Relaxed structures from a DFT study of B on Si's site next to C on Si's site in SiC (F-43m)

They can include metastable forms and reference structures, such as a clean host or a free molecule. Learned potentials proposed many of the starting structures, and made any amorphous part.

A periodic cell (BC129Si126, charge +1), relaxed in r2SCAN:
256
Lattice="-8.7134 8.7134 8.7134 8.7134 -8.7134 8.7134 8.7134 8.7134 -8.7134" pbc="T T T"
C 7.62 7.629 -7.62
Si 8.707 6.541 -6.526
Si 6.53 8.716 -6.531
C 7.623 5.445 -5.443
C 5.447 7.619 -5.448
C 5.376 12.003 -5.377
Si 4.355 4.358 -4.355
Si 8.713 4.356 -4.353
Si 6.536 6.531 -4.353
Si 4.36 8.699 -4.361
C 3.651 12.004 -3.652
C 3.263 3.27 -3.264
C 7.623 3.268 -3.265
C 11.981 3.266 -3.267
C 5.447 5.446 -3.263
C 9.804 5.445 -3.265
C 3.269 7.627 -3.27
C 7.629 7.62 -3.265
C 5.466 9.78 -3.276
Si 4.355 2.181 -2.177
Si 13.071 2.177 -2.179
Si 2.174 4.361 -2.174
Si 6.539 4.357 -2.172
Si 10.893 4.355 -2.177
Si 4.358 6.535 -2.176
Si 8.721 6.531 -2.171
Si 2.192 8.736 -2.193
Si 6.548 8.698 -2.165
Si 4.423 10.929 -2.211
B 1.919 13.318 -1.92
C 1.156 12.094 -1.157
C 3.156 14.076 -1.166
C 3.264 1.091 -1.088
C 11.977 1.09 -1.09
C 1.079 3.27 -1.08
C 5.445 3.269 -1.087
C 9.801 3.265 -1.088
C 3.267 5.449 -1.087
C 7.633 5.446 -1.078
C 1.099 7.644 -1.1
C 5.447 7.625 -1.085
C 3.277 9.861 -1.14
Si -0.007 0.008 0.006
Si 13.062 0.004 0.001
Si 2.176 2.182 0.003
Si 6.531 2.175 -0.003
Si 10.886 2.176 -0.003
Si -0.009 4.368 0.008
Si 4.359 4.359 0.004
Si 8.726 4.354 0.014
Si 2.18 6.546 -0.006
Si 6.541 6.534 0.01
Si 0.01 8.732 -0.011
Si 4.362 8.737 -0.016
Si 2.187 10.95 -0.033
Si -0.003 13.092 0.003
Si 4.312 13.065 -0.022
Si 2.157 15.247 0.001
C 1.084 1.094 1.093
C 5.441 1.079 1.079
C 9.796 1.087 1.086
C 14.158 1.101 1.101
C -1.115 3.269 1.114
C 3.266 3.27 1.09
C 7.625 3.267 1.09
C 11.981 3.266 1.09
C 5.451 5.447 1.097
C 9.834 5.441 1.118
C 1.088 5.454 1.088
C -1.084 7.636 1.083
C 3.269 7.644 1.074
C 7.635 7.616 1.101
C 1.101 9.832 1.061
C 5.448 9.807 1.088
C -1.083 11.985 1.082
C 3.267 11.986 1.095
C 1.082 14.166 1.099
Si 2.174 -0.001 2.176
Si 6.532 -0.003 2.173
Si 10.878 -0.015 2.165
Si -0.003 2.184 2.184
Si 4.355 2.175 2.173
Si 8.709 2.179 2.174
Si 13.049 2.182 2.18
Si 10.93 4.346 2.212
Si -2.198 4.389 2.197
Si 2.179 4.362 2.176
Si 6.543 4.356 2.189
Si 0 6.545 2.173
Si 4.358 6.544 2.173
Si 8.728 6.523 2.196
Si -2.175 8.722 2.174
Si 2.179 8.731 2.165
Si 6.54 8.71 2.181
Si 0.006 10.898 2.172
Si 4.356 10.894 2.18
Si -2.178 13.073 2.177
Si 2.177 13.073 2.185
C 11.988 1.067 3.247
C 3.267 -3.265 3.27
C 11.976 -3.267 3.266
C 1.085 -1.084 3.27
C 5.444 -1.089 3.264
C 9.798 -1.088 3.265
C -1.101 1.101 3.268
C 3.267 1.086 3.264
C 7.624 1.093 3.265
C 1.088 3.271 3.267
C 5.445 3.266 3.266
C 9.803 3.278 3.265
C -1.094 5.449 3.268
C 7.645 5.439 3.291
C 3.266 5.453 3.262
C -3.266 7.635 3.266
C 1.087 7.633 3.259
C 5.449 7.624 3.269
C 9.833 7.576 3.299
C -1.087 9.807 3.263
C 3.267 9.805 3.267
C -3.268 11.982 3.267
C 1.089 11.983 3.269
Si 10.924 2.216 4.289
Si -2.217 6.514 4.338
Si 4.359 -4.355 4.358
Si 8.709 -4.355 4.354
Si 2.178 -2.176 4.361
Si 6.539 -2.169 4.354
Si 10.888 -2.179 4.355
Si -0.002 0.004 4.364
Si 4.357 0 4.356
Si 8.729 0.024 4.351
Si -2.181 2.182 4.378
Si 2.178 2.177 4.355
Si 6.532 2.18 4.356
Si 0.001 4.358 4.355
Si 4.354 4.358 4.354
Si 8.735 4.351 4.401
C -4.401 4.455 4.4
Si 2.177 6.54 4.351
Si 6.538 6.531 4.359
Si 10.925 6.482 4.426
Si -4.359 8.718 4.359
Si -0.013 8.706 4.352
Si 4.356 8.713 4.356
Si -2.179 10.894 4.357
Si 2.175 10.889 4.358
C -3.396 5.338 5.322
C 7.623 -5.444 5.446
C 5.45 -3.261 5.446
C 9.8 -3.265 5.445
C 3.268 -1.087 5.448
C 7.639 -1.07 5.444
C 1.089 1.09 5.449
C 5.446 1.091 5.446
C 9.852 1.148 5.436
C -1.09 3.266 5.445
C 3.266 3.266 5.445
C 7.618 3.272 5.446
C 1.086 5.447 5.441
C 5.443 5.448 5.446
C -1.119 7.599 5.439
C 3.265 7.626 5.445
C 7.634 7.614 5.45
C -3.272 9.803 5.446
C 1.079 9.796 5.445
C 5.449 9.8 5.446
C -5.452 7.634 5.451
C 9.878 5.363 5.557
Si 8.709 -6.531 6.536
Si 6.536 -4.352 6.534
Si 4.361 -2.173 6.536
Si 8.719 -2.167 6.533
Si 2.18 -0.002 6.54
Si 6.548 0.017 6.534
Si 0.002 2.176 6.54
Si 4.355 2.176 6.538
Si 8.745 2.237 6.526
Si -2.213 4.346 6.496
Si 2.176 4.355 6.533
Si 6.527 4.36 6.536
Si -4.427 6.482 6.501
Si -0.011 6.53 6.525
Si 4.352 6.537 6.535
Si -6.54 8.722 6.539
Si -2.199 8.695 6.527
Si 2.172 8.711 6.533
Si 6.536 8.713 6.539
Si -0.008 10.886 6.535
Si 8.712 6.534 6.556
C 7.62 -7.619 7.629
C 5.446 -5.443 7.625
C 3.272 -3.267 7.626
C 7.625 -3.259 7.625
C 1.095 -1.093 7.633
C 5.454 -1.08 7.625
C -1.087 1.087 7.63
C 3.267 1.082 7.634
C 7.651 1.118 7.612
C -3.266 3.278 7.623
C 1.087 3.265 7.626
C 5.443 3.269 7.624
C -1.119 5.441 7.592
C 3.265 5.445 7.622
C 7.614 5.453 7.63
C -7.63 7.631 7.63
C -3.299 7.576 7.593
C 1.08 7.62 7.618
C 5.442 7.63 7.628
C -1.103 9.79 7.619
Si 6.529 -6.529 8.716
Si 4.358 -4.355 8.712
Si 2.187 -2.183 8.724
Si 6.539 -2.168 8.713
Si 0.006 -0.006 8.724
Si 4.361 -0.007 8.726
Si -2.175 2.179 8.718
Si 2.178 2.173 8.721
Si 6.54 2.184 8.707
Si -0.014 4.354 8.7
Si 4.353 4.356 8.713
Si -2.197 6.523 8.698
Si 2.17 6.531 8.706
Si 6.525 6.541 8.719
Si -4.365 8.699 8.698
Si -0.011 8.707 8.707
C 5.445 -3.264 9.807
C 3.274 -1.114 9.832
C 1.094 1.077 9.816
C 5.45 1.094 9.8
C -1.091 3.267 9.801
C 3.264 3.268 9.803
C -3.292 5.439 9.781
C 1.077 5.446 9.793
C 5.442 5.445 9.803
C -5.45 7.614 9.792
C -1.102 7.616 9.791
C 3.264 7.62 9.797
Si 4.374 -2.199 10.929
Si 2.185 -0.018 10.912
Si 0.002 2.175 10.895
Si 4.356 2.18 10.891
Si -2.19 4.356 10.883
Si 2.171 4.357 10.888
Si -4.36 6.531 10.888
Si -0.011 6.534 10.886
Si 4.352 6.531 10.89
C -1.079 1.079 11.985
C 3.267 1.09 11.984
C -3.266 3.266 11.981
C 1.086 3.269 11.981
C -1.098 5.447 11.975
C 3.39 -3.375 12.109
Si 0.014 -0.015 13.078
Si -2.174 2.175 13.071
Si 2.176 2.181 13.071
C 1.088 1.091 14.162

A periodic cell (BC129Si126, net moment 1 μB), relaxed in r2SCAN:
256
Lattice="-8.7134 8.7134 8.7134 8.7134 -8.7134 8.7134 8.7134 8.7134 -8.7134" pbc="T T T"
B 8.482 8.933 -8.483
C 7.688 7.733 -7.688
Si 8.719 6.588 -6.568
Si 6.536 8.73 -6.537
C 7.632 5.472 -5.47
C 5.451 7.628 -5.452
C 7.615 9.809 -5.435
Si 4.357 4.357 -4.358
Si 8.713 4.372 -4.369
Si 6.538 6.538 -4.362
Si 4.357 8.716 -4.357
C 3.268 3.267 -3.269
C 7.624 3.275 -3.275
C 11.983 3.267 -3.266
C 5.445 5.447 -3.271
C 9.802 5.447 -3.267
C 3.267 7.624 -3.268
C 7.621 7.625 -3.265
C 5.442 9.803 -3.264
C 3.266 11.982 -3.267
Si 8.712 2.182 -2.182
Si 13.074 2.174 -2.175
Si 2.175 4.349 -2.176
Si 6.52 4.345 -2.182
Si 10.892 4.356 -2.179
Si 4.355 6.533 -2.178
Si 8.708 6.531 -2.177
Si 2.177 8.715 -2.177
Si 6.532 8.713 -2.175
Si 4.355 10.893 -2.175
Si 2.179 13.073 -2.18
C 11.977 1.091 -1.087
C 5.417 3.238 -1.097
C 1.085 3.265 -1.086
C 9.8 3.269 -1.089
C 14.168 3.256 -1.084
C 3.263 5.441 -1.09
C 7.613 5.437 -1.089
C 1.087 7.625 -1.087
C 5.443 7.623 -1.087
C 9.801 7.622 -1.089
C 3.267 9.804 -1.085
C 1.09 11.987 -1.09
C 16.404 1.01 -0.976
Si 8.712 -0.001 0
Si 13.065 0.003 0.003
Si 2.115 2.098 -0.046
Si 6.523 2.171 -0.007
Si 10.889 2.182 0.003
Si 15.252 2.17 0.017
Si 4.336 4.332 -0.008
Si -0.002 4.353 0.002
Si 8.708 4.354 0
Si 2.176 6.533 0
Si 6.526 6.528 0.001
Si -0.003 8.716 0.002
Si 4.358 8.714 0.005
Si 8.713 8.712 0.001
Si 2.178 10.896 0.001
Si 0.009 13.094 -0.01
C 0.976 1.01 1.022
C 3.267 -1.082 1.091
C 7.623 -1.093 1.092
C 11.978 -1.089 1.091
C 5.419 1.082 1.062
C 9.8 1.089 1.089
C 14.147 1.096 1.098
C 3.236 3.212 1.055
C -1.097 3.273 1.096
C 7.616 3.263 1.085
C 11.977 3.276 1.097
C 1.086 5.443 1.088
C 5.431 5.431 1.083
C 9.799 5.447 1.089
C -1.095 7.625 1.095
C 3.266 7.624 1.09
C 7.621 7.621 1.09
C 1.09 9.805 1.09
C 5.452 9.803 1.099
C -1.081 11.996 1.081
C 3.268 11.986 1.091
C 1.094 14.209 1.052
Si 4.355 -2.175 2.179
Si 8.712 -2.185 2.186
Si 13.074 -2.175 2.175
Si 2.133 -0.006 2.152
Si 6.522 -0.003 2.167
Si 10.888 0 2.18
Si -0.018 2.17 2.174
Si 4.339 2.164 2.163
Si 8.708 2.178 2.175
Si 13.062 2.184 2.185
Si 2.171 4.334 2.16
Si -2.184 4.363 2.183
Si 6.526 4.351 2.175
Si 10.887 4.369 2.188
Si -0.002 6.535 2.179
Si 4.353 6.53 2.176
Si 8.711 6.534 2.179
Si -2.186 8.719 2.185
Si 2.18 8.715 2.181
Si 6.546 8.711 2.191
Si 0.001 10.901 2.173
Si 4.36 10.893 2.185
Si -2.171 13.086 2.17
Si 2.179 13.094 2.162
C 3.244 1.082 3.248
C 3.269 -3.265 3.268
C 7.629 -3.282 3.282
C 11.983 -3.267 3.267
C 1.087 -1.086 3.274
C 5.445 -1.091 3.268
C 9.8 -1.09 3.27
C 7.614 1.089 3.26
C 11.976 1.09 3.27
C -3.274 3.275 3.274
C 1.083 3.256 3.258
C 5.434 3.259 3.258
C 9.799 3.267 3.265
C 3.263 5.432 3.256
C 7.618 5.445 3.265
C -1.094 5.45 3.271
C -3.286 7.63 3.285
C 1.089 7.625 3.267
C 5.445 7.622 3.268
C 9.802 7.623 3.265
C -1.088 9.808 3.265
C 3.272 9.804 3.274
C -3.262 11.99 3.262
C 1.09 11.997 3.255
Si 4.346 -0.001 4.348
Si 2.177 -2.176 4.357
Si 6.537 -2.184 4.36
Si 10.89 -2.181 4.358
Si -0.004 0.003 4.361
Si 8.707 0 4.354
Si -2.186 2.184 4.364
Si 2.174 2.174 4.352
Si 6.528 2.18 4.353
Si 10.888 2.18 4.358
Si -4.363 4.367 4.363
Si -0.005 4.355 4.353
Si 4.354 4.353 4.352
Si 8.71 4.356 4.351
Si -2.185 6.542 4.36
Si 2.177 6.53 4.351
Si 6.533 6.538 4.358
Si -4.379 8.731 4.378
Si 0 8.716 4.354
Si 4.365 8.712 4.367
Si -2.178 10.898 4.353
Si 2.179 10.9 4.352
C 9.803 -3.272 5.45
C 3.269 -1.092 5.447
C 7.623 -1.09 5.447
C 1.086 1.091 5.449
C 5.439 1.09 5.441
C 9.798 1.091 5.446
C -1.097 3.276 5.449
C 3.265 3.267 5.443
C 7.622 3.272 5.445
C 1.088 5.443 5.442
C 5.445 5.449 5.444
C 9.805 5.441 5.434
C -3.288 5.469 5.448
C -1.089 7.627 5.445
C 3.266 7.622 5.444
C 7.621 7.631 5.446
C -3.265 9.806 5.441
C 1.089 9.807 5.442
C 5.457 -3.281 5.45
C -5.535 7.731 5.534
C 5.464 9.795 5.469
Si 6.553 -4.379 6.542
Si 4.362 -2.184 6.535
Si 8.713 -2.18 6.536
Si 2.179 0.001 6.536
Si 6.532 0.001 6.533
Si -0.004 2.182 6.538
Si 4.361 2.186 6.534
Si 8.712 2.183 6.535
Si -2.189 4.369 6.539
Si 2.178 4.356 6.535
Si 6.551 4.381 6.534
Si -0.001 6.534 6.534
Si 4.356 6.537 6.536
Si -4.383 6.567 6.544
Si 8.75 6.586 6.503
C -6.515 8.702 6.515
Si -2.179 8.715 6.533
Si 2.177 8.714 6.534
Si -4.396 10.853 6.52
Si 6.561 8.708 6.58
C -7.352 7.663 7.351
C -5.566 9.675 7.499
C 3.271 -3.271 7.625
C 7.625 -3.27 7.627
C 5.446 -1.089 7.624
C -1.09 1.089 7.626
C 3.271 1.094 7.624
C 7.623 1.092 7.623
C -3.266 3.267 7.627
C 1.089 3.269 7.626
C 5.458 3.284 7.623
C -5.435 5.441 7.622
C -1.09 5.447 7.627
C 3.267 5.447 7.624
C 7.661 5.496 7.619
C -3.266 7.623 7.624
C 1.088 7.622 7.625
C 5.438 7.628 7.626
C -1.09 9.803 7.621
Si 4.36 -4.359 8.718
Si 2.179 -2.179 8.714
Si 6.533 -2.178 8.715
Si 4.358 0.003 8.713
Si -2.175 2.178 8.718
Si 2.182 2.182 8.714
Si 6.54 2.188 8.712
Si -4.352 4.356 8.717
Si -0.001 4.354 8.718
Si 4.369 4.372 8.713
Si -2.179 6.534 8.716
Si 2.177 6.531 8.718
Si -6.504 6.586 8.676
Si 6.567 6.588 8.707
Si -4.393 8.699 8.674
C 5.442 -3.263 9.807
C 3.267 -1.087 9.802
C 1.092 1.09 9.803
C 5.448 1.095 9.801
C -1.085 3.263 9.811
C 3.275 3.275 9.802
C -3.266 5.445 9.808
C 1.089 5.437 9.813
C 5.469 5.472 9.794
Si 4.352 -2.171 10.898
Si 2.18 0.001 10.892
Si 0.006 2.171 10.903
Si 4.36 2.184 10.891
Si 2.181 4.345 10.906
Si -2.175 4.351 10.9
C 3.264 -3.244 12.001
C -1.062 1.082 12.007
C 3.271 1.093 11.978
C 1.096 3.238 12.009
C -3.258 3.259 11.992
Si 2.169 -2.146 13.095
Si 0.038 -0.014 13.106
Si 2.193 2.14 13.109
Si -2.164 2.164 13.087
Si 0.007 4.332 13.091
Si -4.353 4.353 13.072
C -1.056 3.212 14.19
C 1.214 0.961 14.278
Si 0.045 2.098 15.312

A periodic cell (BC129Si126, charge -1), relaxed in r2SCAN:
256
Lattice="-8.7134 8.7134 8.7134 8.7134 -8.7134 8.7134 8.7134 8.7134 -8.7134" pbc="T T T"
C 7.629 5.473 -5.473
C 5.472 7.63 -5.473
C 11.981 5.443 -5.445
C 9.801 7.622 -5.447
C 7.621 9.802 -5.447
Si 8.714 4.37 -4.371
Si 6.541 6.541 -4.369
Si 10.89 6.535 -4.36
Si 8.712 8.713 -4.361
Si 6.532 10.892 -4.36
C 7.623 3.276 -3.276
C 5.449 5.45 -3.274
C 9.804 5.445 -3.268
C 3.275 7.625 -3.276
C 7.623 7.626 -3.268
C 5.441 9.808 -3.268
Si 8.712 2.183 -2.182
Si 2.177 4.352 -2.178
Si 6.531 4.357 -2.181
Si 10.895 4.352 -2.178
Si 4.358 6.535 -2.181
Si 8.712 6.535 -2.178
Si 2.181 8.716 -2.182
Si 6.531 8.716 -2.179
Si 4.343 10.904 -2.179
C 7.623 1.092 -1.091
C 11.981 1.087 -1.087
C 14.185 3.239 -1.082
C 5.44 3.264 -1.091
C 9.801 3.268 -1.089
C 3.266 5.445 -1.09
C 7.621 5.445 -1.089
C 11.988 5.437 -1.088
C 1.091 7.624 -1.09
C 5.444 7.624 -1.089
C 3.266 9.804 -1.088
C 7.62 9.804 -1.088
C 5.435 11.99 -1.087
C 3.237 14.186 -1.082
Si 8.712 0.002 0.002
Si 2.138 2.132 -0.019
Si 15.287 2.133 0.01
Si 6.532 2.178 0.002
Si 10.892 2.179 0.002
Si 4.343 4.343 -0.001
Si 13.081 4.342 0.004
Si -0.001 4.352 0
Si 8.712 4.357 0.003
Si 2.179 6.535 0.002
Si 6.53 6.531 0.003
Si 10.893 6.531 0.003
Si -0.002 8.716 0
Si 4.356 8.715 0.002
Si 8.711 8.713 0.003
Si 2.173 10.9 -0.003
Si 6.528 10.895 0.002
Si 4.335 13.087 -0.001
Si 2.102 15.29 -0.02
C 0.97 0.959 0.96
C 7.623 -1.091 1.092
C 11.981 -1.087 1.088
C 5.441 1.086 1.086
C 9.8 1.095 1.095
C 14.157 1.09 1.09
C 3.239 3.239 1.082
C 7.622 3.269 1.091
C 11.978 3.269 1.094
C 1.087 5.445 1.089
C 5.437 5.437 1.09
C 9.801 5.446 1.091
C -1.093 7.625 1.092
C 3.27 7.623 1.094
C 7.621 7.622 1.09
C 1.09 9.804 1.091
C 5.446 9.801 1.093
C 3.266 11.982 1.091
C 1.088 14.159 1.088
Si 2.138 -0.019 2.132
Si 15.287 0.01 2.134
Si -0.014 2.133 2.133
Si 0.013 15.285 2.132
Si 8.712 -2.182 2.183
Si 6.532 0.001 2.179
Si 10.892 0.002 2.179
Si 4.346 2.172 2.172
Si 8.713 2.191 2.192
Si 13.07 2.179 2.179
Si 2.173 4.345 2.172
Si 6.535 4.358 2.186
Si 10.887 4.362 2.191
Si -0.002 6.535 2.179
Si 4.362 6.533 2.189
Si 8.711 6.535 2.188
Si 2.182 8.715 2.183
Si 6.537 8.709 2.189
Si -0.002 10.902 2.169
Si 4.358 10.892 2.182
Si 2.173 13.075 2.172
C 3.239 1.082 3.239
C 1.082 3.238 3.239
C 7.623 -3.277 3.276
C 5.44 -1.092 3.264
C 9.802 -1.089 3.268
C 7.622 1.091 3.269
C 11.979 1.093 3.269
C 5.438 3.263 3.264
C 9.797 3.288 3.289
C 14.153 3.271 3.271
C -1.093 5.445 3.267
C 3.263 5.439 3.264
C 7.622 5.447 3.272
C 11.962 5.454 3.287
C -3.278 7.626 3.277
C 1.088 7.624 3.268
C 5.458 7.619 3.283
C 9.799 7.625 3.272
C -1.091 9.807 3.264
C 3.277 9.8 3.278
C 7.628 9.787 3.283
C 1.09 11.983 3.267
C 5.451 11.974 3.276
Si 4.343 -0.001 4.344
Si 13.081 0.004 4.343
Si 2.173 2.171 4.346
Si -0.004 4.342 4.343
Si 6.532 -2.181 4.358
Si 10.896 -2.179 4.352
Si 8.712 0.002 4.358
Si 6.535 2.186 4.359
Si 10.887 2.19 4.363
Si 4.359 4.358 4.358
Si 8.716 4.406 4.406
Si 13.056 4.363 4.363
Si -2.185 6.535 4.36
Si 2.179 6.533 4.355
Si 6.57 6.54 4.396
Si 10.847 6.536 4.405
Si -0.002 8.716 4.355
Si 4.377 8.708 4.373
Si 8.706 8.676 4.397
Si -2.182 10.895 4.353
Si 2.181 10.892 4.358
Si 6.543 10.875 4.371
Si 4.358 13.066 4.358
C 9.804 -3.269 5.446
C 3.266 -1.091 5.445
C 7.622 -1.09 5.445
C 1.087 1.088 5.445
C 5.437 1.09 5.438
C 9.801 1.09 5.447
C -1.093 3.267 5.445
C 3.263 3.264 5.439
C 7.622 3.271 5.447
C 1.087 5.437 5.437
C 5.445 5.445 5.445
C -1.091 7.625 5.445
C 3.267 7.622 5.447
C -3.271 9.804 5.445
C 1.088 9.803 5.446
C 7.629 -5.474 5.474
C 5.449 -3.275 5.451
C 11.962 3.286 5.455
C -3.276 5.451 5.452
C 9.729 5.539 5.539
C 7.69 7.555 5.519
C 5.483 9.784 5.477
C 3.276 11.973 5.451
Si 6.54 -4.37 6.542
Si 4.358 -2.182 6.535
Si 8.713 -2.179 6.535
Si 2.179 0.001 6.535
Si 6.53 0.002 6.532
Si -0.002 2.178 6.535
Si 4.362 2.188 6.534
Si 8.711 2.188 6.535
Si -2.185 4.359 6.535
Si 2.179 4.354 6.533
Si 6.57 4.396 6.541
Si 10.847 4.404 6.537
Si -4.377 6.542 6.542
Si -0.002 6.531 6.532
Si 4.364 6.535 6.535
Si -2.183 8.714 6.536
Si 2.179 8.713 6.535
Si -4.368 10.883 6.536
Si 4.374 10.876 6.541
B 8.682 6.579 6.579
Si 6.606 8.661 6.568
C 9.801 -5.447 7.623
C 7.623 -3.269 7.627
C 1.09 -1.09 7.625
C 5.444 -1.089 7.625
C 3.27 1.093 7.624
C 7.622 1.09 7.622
C 1.088 3.267 7.625
C 5.458 3.282 7.619
C 9.799 3.271 7.625
C -1.091 5.445 7.625
C 3.267 5.447 7.623
C 7.69 5.518 7.556
C -3.27 7.625 7.625
C 1.087 7.623 7.623
C 5.445 7.623 7.624
C -5.459 9.791 7.618
C 9.621 7.679 7.679
C 7.741 9.676 7.742
Si 6.531 -2.179 8.716
Si 4.355 0.001 8.716
Si 2.182 2.182 8.716
Si 6.537 2.188 8.71
Si -0.002 4.354 8.716
Si 4.377 4.372 8.708
Si 8.707 4.397 8.677
Si -2.183 6.535 8.714
Si 2.179 6.535 8.713
Si 6.606 6.567 8.662
Si -4.37 8.71 8.71
Si 4.363 8.709 8.71
C 8.705 8.683 8.684
C 7.741 7.741 9.677
C 7.621 -5.448 9.803
C 5.441 -3.268 9.808
C 3.265 -1.089 9.805
C 1.09 1.09 9.804
C 5.446 1.092 9.802
C -1.091 3.263 9.808
C 3.277 3.277 9.801
C 7.628 3.282 9.788
C -3.271 5.445 9.804
C 1.088 5.445 9.804
C 5.483 5.476 9.784
C -5.459 7.618 9.791
Si 6.532 -4.36 10.893
Si 4.343 -2.18 10.905
Si 2.173 -0.004 10.9
Si 6.528 0.002 10.896
Si -0.002 2.168 10.902
Si 4.358 2.181 10.893
Si -2.181 4.352 10.896
Si 2.181 4.357 10.892
Si 6.543 4.37 10.876
Si -4.368 6.535 10.884
Si 4.374 6.54 10.876
C 3.266 1.09 11.982
C 1.09 3.266 11.983
C 5.451 3.276 11.974
C 3.276 5.451 11.973
Si 4.336 -0.002 13.087
Si 2.173 2.171 13.076
Si 0.001 4.341 13.084
Si 4.359 4.358 13.066
C 3.237 -1.083 14.187
C 1.088 1.088 14.159
C 3.267 3.268 14.157
Si 2.103 -0.021 15.29
Si 0.013 2.131 15.286
